We ran optB86b-vdW on Na2NiPbO4 (#10) and found that its computed width of the largest electronic gap close to EF is 1.416 eV and its computed E_gap (HOMO-LUMO) is 0.176 eV.
We ran r2SCAN+D3(BJ)-ATM on the (11-20) face of CuHfNS (#166) (7.2 Å thin film) and found that its specific surface energy is 1.33 J/m2.
When the point defect Se(N) (next to 3 Be and 1 P) in Be2PN3 (#36) (1-in-18 replacement) is calculated with hybrid DFT (HSE06), the computed E_gap (HOMO-LUMO) is 1.243 eV and the maximum spin magnetic moment on a single atom is 0.146 μB.
We ran MGGAC on the neutral point defect Vac(Al) (site 1 of 2) in ordered Ga0.25Al0.75N (#121) (40-atom simulation cell) and found that its net magnetic moment of the simulation cell (spin only) is 2.998 μB and its maximum spin magnetic moment on a single atom is 0.484 μB.
We ran hybrid DFT (HSE06) on AgGaSeS (#7) and found that its enthalpy of formation is -0.61 eV per atom.
We ran r2SCAN+D3(BJ) on the (11-20) face of cadmium cyanamide (#166) (5.3 Å thin film) and found that its specific surface energy is 0.72 J/m2.
When the point defect Ti(Hf) in CaHfIr (#129) (1-in-8 replacement) is calculated with DFT-PBEsol, the DOS near EF (about ±0.4 eV) is 0.897 states/eV per atom.
We ran DFT (r2SCAN) on Co3Zn2Ge2 (#166) and found that its lattice parameter along the a axis is 3.970 angstrom, its c-axis lattice parameter is 19.38 angstrom, its crystal density is 8.525 g cm⁻³, its nearest-neighbor distance averaged over all atoms is 2.397 angstrom and its min. internuclear distance is 2.312 angstrom.
When the (100) face of BeAg2SnTe4 (#121) (6.1 Å thin film) is calculated with SOGGA (remark: doubtful: it includes the strain energy of another functional's geometry), the specific surface energy is 0.46 J/m2.
When the (010) surface of Pb3Zn2S2Te3 (Cm) (8.2 Å film) is calculated with r2SCAN+rVV10, the ionization energy is 5.06 eV.
We ran DFT (r2SCAN) on the (101) surface of La2PdGa10 (I4/mmm) (12.9 Å film) and found that its work function Φ is 4.16 eV.
We ran DFT-PBEsol on the point defect Sr(K) (site 1 of 2) in K3LaBr6 (#148) (1-in-12 replacement) (remark: doubtful: the moment doesn't fit the electron count, so bands are partly filled on this k-mesh) and found that its net magnetic moment of the simulation cell (spin only) is 0.563 μB and its maximum spin magnetic moment on a single atom is 0.168 μB.
We ran MS1 on the (110) face of ordered Sn0.5Ge0.25Si0.25 (#122) (H-capped slab of thickness 8.6 Å) and found that its ionization energy is 4.71 eV.
We ran DFT (LDA) on the point defect Cl(Te) in Sb2Se2Te (#160) (1-in-7 replacement) and found that its computed width of the largest electronic gap close to EF is 0.415 eV and its computed E_gap (HOMO-LUMO) is 0.000 eV.
We ran hybrid DFT (HSE06) on the (311) face of Ra2Si (#225) (9.7 Å thin film) (remark: doubtful: it includes the strain energy of another functional's geometry) and found that its specific surface energy is 0.38 J/m2.
When the neutral point defect Vac(O) (next to 2 In and 1 Sb) in MoIn2SbO8 (#65) (24-atom supercell, referenced to the pure elements) is calculated with r2SCAN+D3(BJ) (remark: not the ground state; doubtful: it includes the strain energy of another functional's geometry), the energy of formation is 3.58 eV.
When FeIr2 (#15) is calculated with r2SCAN+rVV10, the DOS near EF (about ±0.4 eV) is 0.951 states/eV per atom and the maximum spin magnetic moment on a single atom is 3.179 μB.
We ran DFT (r2SCAN) on PtV2Se6 (#12) and found that its DOS near EF (about ±0.2 eV) is 0.377 states/eV per atom, its spin polarization near EF is 60.64 % and its maximum spin magnetic moment on a single atom is 1.365 μB.
When the (110) face of WMo2Cr (#216) (6.5 Å thin film) is calculated with DFT-PBEsol (remark: doubtful), the work function Φ is 4.85 eV.
When the neutral point defect O(i) in InGa3Al3Sb7 (#1) (28-atom simulation cell) is calculated with r2SCAN+D3(BJ)-ATM, the computed width of the largest electronic gap close to EF is 0.841 eV and the computed E_gap (HOMO-LUMO) is 0.841 eV.
We ran r2SCAN+D3(BJ) on the (001) face of mercury sulfide (#136) (12.5 Å thin film) and found that its E_vac − E_CBM is 5.11 eV.
We ran DFT-PBEsol on the point defect Si(In) (site 2 of 3) in In3Al3P5As (#1) (1-in-6 replacement) (remark: doubtful) and found that its computed width of the largest electronic gap close to EF is 0.992 eV.
We ran DFT (r2SCAN) on the point defect Co(Ru) (8-fold site) in Y3NbRu4 (#123) (1-in-16 replacement) and found that its substitution energy E_sub is 0.60 eV.
We ran DFT (r2SCAN) on the neutral point defect Ti(Te) (next to 3 Mn) in TiMnTe4 (#164) (24-atom supercell, referenced to the pure elements) (remark: doubtful: it includes the strain energy of another functional's geometry) and found that its energy of formation is 1.05 eV.
We ran DFT (r2SCAN) on the (110) surface of Ir2CuZn (P4mm) (5.7 Å film) and found that its specific surface energy is 2.38 J/m2.
We ran DFT (r2SCAN) on the (010) face of La2Fe2Al2C (#12) (6.3 Å thin film) and found that its specific surface energy is 1.70 J/m2.
When the (10-11) face of Au2AgSn4 (#166) (11.6 Å thin film) is calculated with DFT (r2SCAN), the nearest-neighbor distance averaged over all atoms is 2.803 angstrom, the extent of the slab's atomic coordinates along the surface normal is 10.09 angstrom and the min. internuclear distance is 2.721 angstrom.
When the neutral point defect Vac(Ge) in CaIr2Ge2 (#139) (25-atom simulation cell) is calculated with DFT (r2SCAN), the DOS near EF (about ±0.4 eV) is 0.404 states/eV per atom.
We ran DFT (r2SCAN) on the (100) face of La5RuSe4 (#87) (9.5 Å thin film) and found that its specific surface energy is 0.87 J/m2.
We ran DFT (r2SCAN) on the (100) face of MgPbSe2 (#12) (10.1 Å thin film) and found that its E_vac − E_CBM is 3.62 eV.
When IrRhCo2 (#119) is calculated with rev-vdW-DF2, the net magnetic moment μ is 0.61 Bohr magnetons per atom.
When the point defect Bi(Ni) in L12 trinickel silicide (1-in-24 replacement) is calculated with PET-OMat-S (machine-learned potential), the substitution energy E_sub is 3.91 eV.